{"formula": "L21 Ni₂MnSb", "xc": "PET-OMat-S (machine-learned potential)", "shear modulus (Hill average) [GPa]": 24.15, "Young's modulus (Hill average) [GPa]": 68.22, "elastic constant C11 [GPa]": 133.8, "elastic constant C12 [GPa]": 128.2, "elastic constant C44 [GPa]": 67.62, "Poisson's ratio (Hill average)": 0.413}